optB88-vdW//rev-vdW-DF2 run on SiHCl₃ adsorbate on the Si/Ti-terminated Ti₅Si₃(0001) facet (remark: the same calculation in rev-vdW-DF2 missed its lab check on binding energies; the program warned about an electronic state) finished: harmonic-oscillator adsorption free energy at 10 Pa, 200 °C = -1.30 eV, harmonic-oscillator adsorption free energy at 10 Pa, 300 °C = -1.04 eV, harmonic-oscillator adsorption free energy at 10 Pa, 400 °C = -0.78 eV
RPBE//rev-vdW-DF2 run on atomic I adsorbed on N-terminated ε-TaN(10-11) (remark: the same calculation in rev-vdW-DF2 missed its lab check on binding energies) finished: harmonic-oscillator adsorption free energy at 10 Pa, 200 °C = -2.21 eV, harmonic-oscillator adsorption free energy at 10 Pa, 300 °C = -2.00 eV, harmonic-oscillator adsorption free energy at 10 Pa, 400 °C = -1.80 eV
RPBE//rev-vdW-DF2 run on CHCCHCHCHO(ads) on Mo(110) (remark: the same calculation in rev-vdW-DF2 missed its lab check on binding energies) finished: harmonic-oscillator adsorption free energy at 10 Pa, 200 °C = -2.84 eV, harmonic-oscillator adsorption free energy at 10 Pa, 300 °C = -2.50 eV, harmonic-oscillator adsorption free energy at 10 Pa, 400 °C = -2.17 eV
rev-vdW-DF2 run on SiH(CH₃)₃(ads) on Co(0001) (remark: this method missed its lab check on binding energies; some starts fell apart, so it may be short-lived) finished: harmonic-oscillator adsorption free energy at 10 Pa, 200 °C = 0.68 eV, harmonic-oscillator adsorption free energy at 10 Pa, 300 °C = 0.90 eV, harmonic-oscillator adsorption free energy at 10 Pa, 400 °C = 1.11 eV
optB88-vdW//rev-vdW-DF2 run on CH3 adsorbed on Co/Si-terminated CoSi2(110) (remark: the same calculation in rev-vdW-DF2 missed its lab check on binding energies) finished: harmonic-oscillator adsorption free energy at 10 Pa, 200 °C = -1.02 eV, harmonic-oscillator adsorption free energy at 10 Pa, 300 °C = -0.78 eV, harmonic-oscillator adsorption free energy at 10 Pa, 400 °C = -0.54 eV
rev-vdW-DF2 run on C₂H₆(ads) on Ru(10-15) (remark: this method missed its lab check on binding energies) finished: harmonic-oscillator adsorption free energy at 10 Pa, 200 °C = 0.53 eV, harmonic-oscillator adsorption free energy at 10 Pa, 300 °C = 0.73 eV, harmonic-oscillator adsorption free energy at 10 Pa, 400 °C = 0.94 eV
optB88-vdW//rev-vdW-DF2 run on HfBr₄ on Si-terminated HfSi(210) (b < c < a setting) (remark: the same calculation in rev-vdW-DF2 missed its lab check on binding energies) finished: harmonic-oscillator adsorption free energy at 10 Pa, 200 °C = -1.39 eV, harmonic-oscillator adsorption free energy at 10 Pa, 300 °C = -1.11 eV, harmonic-oscillator adsorption free energy at 10 Pa, 400 °C = -0.84 eV
optB88-vdW//rev-vdW-DF2 run on HCHO(ads) on Ir(111) (remark: the same calculation in rev-vdW-DF2 missed its lab check on binding energies; some starts fell apart, so it may be short-lived) finished: harmonic-oscillator adsorption free energy at 10 Pa, 200 °C = 0.31 eV, harmonic-oscillator adsorption free energy at 10 Pa, 300 °C = 0.57 eV, harmonic-oscillator adsorption free energy at 10 Pa, 400 °C = 0.84 eV
rev-vdW-DF2 run on adsorbed CH₃Cl on Si-terminated Mo₅Si₃(110) (remark: this method missed its lab check on binding energies) finished: harmonic-oscillator adsorption free energy at 10 Pa, 200 °C = 0.70 eV, harmonic-oscillator adsorption free energy at 10 Pa, 300 °C = 0.93 eV, harmonic-oscillator adsorption free energy at 10 Pa, 400 °C = 1.16 eV
r2SCAN+rVV10//rev-vdW-DF2 run on SiH₄ adsorbed on the silicon-terminated (021) face of the C49 polymorph of TiSi₂ (a axis shortest, b axis longest) (remark: the same calculation in rev-vdW-DF2 missed its lab check on binding energies) finished: harmonic-oscillator adsorption free energy at 10 Pa, 200 °C = 0.85 eV, harmonic-oscillator adsorption free energy at 10 Pa, 300 °C = 1.06 eV, harmonic-oscillator adsorption free energy at 10 Pa, 400 °C = 1.27 eV
r2SCAN+rVV10//rev-vdW-DF2 run on surface-bound Si₂H₆ on silicon-terminated tetragonal MoSi₂(112) (remark: the same calculation in rev-vdW-DF2 missed its lab check on binding energies) finished: harmonic-oscillator adsorption free energy at 10 Pa, 200 °C = 0.71 eV, harmonic-oscillator adsorption free energy at 10 Pa, 300 °C = 0.92 eV, harmonic-oscillator adsorption free energy at 10 Pa, 400 °C = 1.13 eV
optB88-vdW//rev-vdW-DF2 run on cyclo[CH₂CH₂CH₂CH₂CH₂]* on Ni(111) (remark: the same calculation in rev-vdW-DF2 missed its lab check on binding energies) finished: harmonic-oscillator adsorption free energy at 10 Pa, 200 °C = 0.50 eV, harmonic-oscillator adsorption free energy at 10 Pa, 300 °C = 0.73 eV, harmonic-oscillator adsorption free energy at 10 Pa, 400 °C = 0.96 eV
r2SCAN+rVV10//rev-vdW-DF2 run on adsorbed CH₃I on Al-terminated Al₃Ti(110) (remark: the same calculation in rev-vdW-DF2 missed its lab check on binding energies) finished: harmonic-oscillator adsorption free energy at 10 Pa, 200 °C = 0.64 eV, harmonic-oscillator adsorption free energy at 10 Pa, 300 °C = 0.85 eV, harmonic-oscillator adsorption free energy at 10 Pa, 400 °C = 1.06 eV
optB88-vdW//rev-vdW-DF2 run on surface-bound SiH₂F₂ on silicon-terminated tetragonal WSi₂(112) (remark: the same calculation in rev-vdW-DF2 missed its lab check on binding energies) finished: harmonic-oscillator adsorption free energy at 10 Pa, 200 °C = 0.78 eV, harmonic-oscillator adsorption free energy at 10 Pa, 300 °C = 0.99 eV, harmonic-oscillator adsorption free energy at 10 Pa, 400 °C = 1.20 eV
rev-vdW-DF2 run on adsorbed C₂H₄ on the Ru/Si-terminated (110) surface of CsCl-type RuSi (remark: this method missed its lab check on binding energies) finished: harmonic-oscillator adsorption free energy at 10 Pa, 200 °C = 0.24 eV, harmonic-oscillator adsorption free energy at 10 Pa, 300 °C = 0.48 eV, harmonic-oscillator adsorption free energy at 10 Pa, 400 °C = 0.72 eV
r2SCAN+rVV10//rev-vdW-DF2 run on adsorbed CH₃CH(CH₃)CH(CH₃)CH₃ on Al-terminated RuAl(100) (remark: the same calculation in rev-vdW-DF2 missed its lab check on binding energies) finished: harmonic-oscillator adsorption free energy at 10 Pa, 200 °C = 0.64 eV, harmonic-oscillator adsorption free energy at 10 Pa, 300 °C = 0.87 eV, harmonic-oscillator adsorption free energy at 10 Pa, 400 °C = 1.10 eV
rev-vdW-DF2 run on AlH(N(CH3)2)2 adsorbed on Al-terminated θ-CuAl2(001) (remark: this method missed its lab check on binding energies) finished: harmonic-oscillator adsorption free energy at 10 Pa, 200 °C = -1.08 eV, harmonic-oscillator adsorption free energy at 10 Pa, 300 °C = -0.77 eV, harmonic-oscillator adsorption free energy at 10 Pa, 400 °C = -0.45 eV
optB88-vdW//rev-vdW-DF2 run on adsorbed Ta(CH₃)₃Cl₂ on Si-terminated TaSi₂(10-12) (remark: the same calculation in rev-vdW-DF2 missed its lab check on binding energies) finished: harmonic-oscillator adsorption free energy at 10 Pa, 200 °C = 0.68 eV, harmonic-oscillator adsorption free energy at 10 Pa, 300 °C = 1.03 eV, harmonic-oscillator adsorption free energy at 10 Pa, 400 °C = 1.39 eV
RPBE//rev-vdW-DF2 run on HCN adsorbate on the Hf/N-terminated HfN(100) facet (remark: the same calculation in rev-vdW-DF2 missed its lab check on binding energies; the program warned about an electronic state) finished: harmonic-oscillator adsorption free energy at 10 Pa, 200 °C = -0.07 eV, harmonic-oscillator adsorption free energy at 10 Pa, 300 °C = 0.18 eV, harmonic-oscillator adsorption free energy at 10 Pa, 400 °C = 0.43 eV
optB88-vdW//rev-vdW-DF2 run on CH₂CCHCCH adsorbate on the Al/Rh-terminated RhAl(110) facet (remark: the same calculation in rev-vdW-DF2 missed its lab check on binding energies) finished: harmonic-oscillator adsorption free energy at 10 Pa, 200 °C = -1.55 eV, harmonic-oscillator adsorption free energy at 10 Pa, 300 °C = -1.23 eV, harmonic-oscillator adsorption free energy at 10 Pa, 400 °C = -0.91 eV
optB88-vdW//rev-vdW-DF2 run on CH₂NH adsorbate on the Ni/Si-terminated NiSi(111) facet (remark: the same calculation in rev-vdW-DF2 missed its lab check on binding energies) finished: harmonic-oscillator adsorption free energy at 10 Pa, 200 °C = -1.00 eV, harmonic-oscillator adsorption free energy at 10 Pa, 300 °C = -0.72 eV, harmonic-oscillator adsorption free energy at 10 Pa, 400 °C = -0.44 eV
optB88-vdW//rev-vdW-DF2 run on adsorbed TaF₄ on Al-terminated Al₃Ta(110) (remark: the same calculation in rev-vdW-DF2 missed its lab check on binding energies) finished: harmonic-oscillator adsorption free energy at 10 Pa, 200 °C = -1.73 eV, harmonic-oscillator adsorption free energy at 10 Pa, 300 °C = -1.45 eV, harmonic-oscillator adsorption free energy at 10 Pa, 400 °C = -1.17 eV
r2SCAN+rVV10//rev-vdW-DF2 run on adsorbed cyclic CH₂CH₂CH₂CHCH on the NiAl(110) surface exposing both Al and Ni (remark: the same calculation in rev-vdW-DF2 missed its lab check on binding energies) finished: harmonic-oscillator adsorption free energy at 10 Pa, 200 °C = 0.61 eV, harmonic-oscillator adsorption free energy at 10 Pa, 300 °C = 0.85 eV, harmonic-oscillator adsorption free energy at 10 Pa, 400 °C = 1.08 eV
r2SCAN+rVV10//rev-vdW-DF2 run on H₂ adsorbed at the (011) face of IrSi with Si termination (axis convention b < a < c) (remark: the same calculation in rev-vdW-DF2 missed its lab check on binding energies) finished: harmonic-oscillator adsorption free energy at 10 Pa, 200 °C = 0.64 eV, harmonic-oscillator adsorption free energy at 10 Pa, 300 °C = 0.78 eV, harmonic-oscillator adsorption free energy at 10 Pa, 400 °C = 0.92 eV
RPBE//rev-vdW-DF2 run on CH₂CHCHCO(ads) on Rh(211) (remark: the same calculation in rev-vdW-DF2 missed its lab check on binding energies) finished: harmonic-oscillator adsorption free energy at 10 Pa, 200 °C = -0.16 eV, harmonic-oscillator adsorption free energy at 10 Pa, 300 °C = 0.15 eV, harmonic-oscillator adsorption free energy at 10 Pa, 400 °C = 0.45 eV
optB88-vdW//rev-vdW-DF2 run on WF₄(ads) on W(110) (remark: the same calculation in rev-vdW-DF2 missed its lab check on binding energies) finished: harmonic-oscillator adsorption free energy at 10 Pa, 200 °C = -2.95 eV, harmonic-oscillator adsorption free energy at 10 Pa, 300 °C = -2.68 eV, harmonic-oscillator adsorption free energy at 10 Pa, 400 °C = -2.41 eV
r2SCAN+rVV10//rev-vdW-DF2 run on SiF₄/δ-Ni₂Si(100) (Ni-terminated, axes b < a < c) (remark: the same calculation in rev-vdW-DF2 missed its lab check on binding energies) finished: harmonic-oscillator adsorption free energy at 10 Pa, 200 °C = 0.68 eV, harmonic-oscillator adsorption free energy at 10 Pa, 300 °C = 0.89 eV, harmonic-oscillator adsorption free energy at 10 Pa, 400 °C = 1.10 eV
optB88-vdW//rev-vdW-DF2 run on adsorbed SiH₂Br₂ on Si-terminated NbSi₂(10-12) (remark: the same calculation in rev-vdW-DF2 missed its lab check on binding energies; some starts fell apart, so it may be short-lived) finished: harmonic-oscillator adsorption free energy at 10 Pa, 200 °C = 0.35 eV, harmonic-oscillator adsorption free energy at 10 Pa, 300 °C = 0.62 eV, harmonic-oscillator adsorption free energy at 10 Pa, 400 °C = 0.87 eV
optB88-vdW//rev-vdW-DF2 run on SiI3OC(CH3)(CHC(CH3)(O)) adsorbed on Si-terminated MnP-type RhSi(011) (axes b < a < c) (remark: the same calculation in rev-vdW-DF2 missed its lab check on binding energies; a lower, chelated state may have been missed) finished: harmonic-oscillator adsorption free energy at 10 Pa, 200 °C = -1.08 eV, harmonic-oscillator adsorption free energy at 10 Pa, 300 °C = -0.75 eV, harmonic-oscillator adsorption free energy at 10 Pa, 400 °C = -0.43 eV
rev-vdW-DF2 run on cyclo[C(CH2)CHCHCHCH] adsorbed on Sc/Si-terminated ScSi(010) (axes c < a < b) (remark: this method missed its lab check on binding energies) finished: harmonic-oscillator adsorption free energy at 10 Pa, 200 °C = -1.81 eV, harmonic-oscillator adsorption free energy at 10 Pa, 300 °C = -1.54 eV, harmonic-oscillator adsorption free energy at 10 Pa, 400 °C = -1.27 eV
r2SCAN+rVV10//rev-vdW-DF2 run on atomic Cl on the mixed Al/Ir-terminated IrAl(110) surface (remark: the same calculation in rev-vdW-DF2 missed its lab check on binding energies) finished: harmonic-oscillator adsorption free energy at 10 Pa, 200 °C = -2.41 eV, harmonic-oscillator adsorption free energy at 10 Pa, 300 °C = -2.21 eV, harmonic-oscillator adsorption free energy at 10 Pa, 400 °C = -2.02 eV
rev-vdW-DF2 run on HF/β-Mo₂N(001) (mixed Mo/N termination) (remark: this method missed its lab check on binding energies) finished: harmonic-oscillator adsorption free energy at 10 Pa, 200 °C = 0.50 eV, harmonic-oscillator adsorption free energy at 10 Pa, 300 °C = 0.70 eV, harmonic-oscillator adsorption free energy at 10 Pa, 400 °C = 0.91 eV